Simulation summary

[r2SCAN + T-matrix and Boltzmann transport] ZnInGaO4 (R3m), Li-on-Ga substitution (Li(Ga)), ordered cell, defect charge -2, defect density 1e20 cm⁻³, scattering by free carriers not included (remark: this method missed its lab check on dopants that give free carriers; the defect's scattering is probably a little low; the real, disordered material conducts heat much less well): mean phonon-defect scattering rate (0.5 THz) = 0.047 ns⁻¹, mean phonon-defect scattering rate (1 THz) = 0.73 ns⁻¹, mean phonon-defect scattering rate (1.5 THz) = 3.9 ns⁻¹, mean phonon-defect scattering rate (2 THz) = 29 ns⁻¹, mean phonon-defect scattering rate (3 THz) = 34 ns⁻¹, mean phonon-defect scattering rate (4 THz) = 41 ns⁻¹
[RPBE] an O vacancy near the interface of amorphous Al2O3 on amorphous InGa3Zn2O8, 1.1 Å into the amorphous InGa3Zn2O8 from interface 1, total charge 0, reaction: the O vacancy + H2 → 2 H on its cations (remark: one path at one site in one model; not checked against measurements): energy of the initial state relative to the neutral site alone and H2 in the gas = 0.83 eV, energy of the transition state relative to the neutral site alone and H2 in the gas = 1.39 eV, energy of the final state relative to the neutral site alone and H2 in the gas = 0.40 eV
[ωB97M-V/SMD//B3LYP-D4] aqueous cleavage of the Si-Si bond of SiH3-SiH3 (a cluster model of silicon) by water, microsolvated by 3 additional waters, in pure water, direct adduct-free channel (remark: this method missed its lab check; in ωB97M-V/SMD it lies below a neighboring minimum, so is no barrier from that side): Gibbs energy of the second transition state relative to the separated reactants (2 H transfers, 25 °C) = 106.4 kJ/mol
[r2SCAN+rVV10] a-SiOCN containing 11 at.% H (Si40O40N18C10H14 cell), one Cl2 molecule, at one cell's bottleneck, in a ring of 8 Si, 1 C, 2 N and 5 O atoms, centred 2.14 Å from the nearest atom of the undisturbed glass, closest contact Cl to H 2.41 Å, at the transition state (remark: the glass is a bond-switching model; for the intact gas, which may also react with the glass): Bader charge of the molecule = 0.01 e, bond length in the molecule = 1.981 Å, largest displacement of an atom of the glass = 0.22 Å, strain energy of the glass = 0.27 eV